First-principles data

Within PBE, α-AlH3 (P = 15 GPa) is found to have a conduction-band effective mass of 0.34 m_0.

Within PBE, ordered Mg0.5Zn0.5O [P4/mmm] (shear strain of +3% between the [001] and [100] directions) is found to have a conduction-band effective mass of 0.24 m_0.

Within GLLB-SC, BeCdSSe [P3m1] (-2.25% biaxial strain in the (0001) plane, other dimensions held) is found to have a conduction-band effective mass of 0.20 m_0.

Within PBEsol, rock-salt SrO [Fm-3m] is found to have a conduction-band effective mass of 0.50 m_0. In experiments on it, the electron mass is 0.77 m_e (polaron, Hall mobility).

GaBP2 [P-4m2] was studied in MS2, where its conduction-band effective mass equals 0.37 m_0.

Within PBEsol, ZnSiN2 [P3m1] ((0001)-plane biaxial strain: +2%, cell clamped out of plane) is found to have a conduction-band effective mass of 0.21 m_0.

zinc-blende AlP [F-43m] (at 2 GPa) was studied in WC, where its conduction-band effective mass equals 0.31 m_0.

Within TASK, rock-salt LiCl is found to have a conduction-band effective mass of 0.46 m_0.

Within LAK, AlGaInN3 [P3m1] is found to have a conduction-band effective mass of 0.18 m_0.

GaScYN3 [P3m1] (with the lattice vectors of YScInN3) was studied in PBEsol, where its conduction-band effective mass equals 0.38 m_0.

InAlP2 [P-4m2] (+1.6% biaxial strain in the (100) plane) was studied in PBEsol (remark: doubtful), where its conduction-band effective mass equals 0.32 m_0.

Within r²SCAN, cubic CdF2 (P = 9 GPa) is found to have a conduction-band effective mass of 0.40 m_0. In the lab, CdF2 (Fm-3m) at ambient pressure shows an electron mass of 0.4 m_e.

half-Heusler NiTiGe was studied in PBEsol, where its conduction-band effective mass equals 0.88 m_0.

Within rSCAN, AlIn2PSb2 [I-4m2] is found to have a conduction-band effective mass of 0.06 m_0.

Within rev-vdW-DF2, zinc-blende ZnS [F-43m] (biaxially strained by +1.6% in the (001) plane) is found to have a conduction-band effective mass of 0.16 m_0. In experiments on unstrained ZnS (zincblende, F-43m), the electron mass is 0.3 m_e (298 K).

Within PBE, MgCa3S4 [Pm-3m] is found to have a conduction-band effective mass of 0.25 m_0.

Within PBEsol, wurtzite CdSe [P63mc] (-2% biaxial strain in the (0001) plane) is found to have a conduction-band effective mass of 0.05 m_0. When unstrained CdSe (P63mc) is measured, the electron mass is 0.13 m_e (at Γ).

Li3P [Fm-3m] was studied in revPBE+D3(BJ)+SOC, where its conduction-band effective mass equals 0.46 m_0.

antifluorite Rb2Se [Fm-3m] (P = 2 GPa) was studied in PBE+D3, where its conduction-band effective mass equals 0.31 m_0.

CaMg2Sb2 [P-3m1] was studied in WC, where its conduction-band effective mass equals 0.30 m_0.

Zn2MgO3 [I-4m2] (+3% [001] uniaxial strain) was studied in RPBE+D3, where its conduction-band effective mass equals 0.23 m_0.

cubic Li3Sb was studied in GLLB-SC, where its conduction-band effective mass equals 0.36 m_0.

Within PBE, B2NP [P3m1] ((0001)-plane biaxial strain: +1.5%, cell clamped out of plane) (remark: doubtful) is found to have a conduction-band effective mass of 0.43 m_0.

rhombohedral TiBaO3 (-1.5% [0001] uniaxial strain) was studied in LDA, where its conduction-band effective mass equals 0.74 m_0. Experimentally, unstrained TiBaO3 (P4mm) has an electron mass of 6.5 m_e.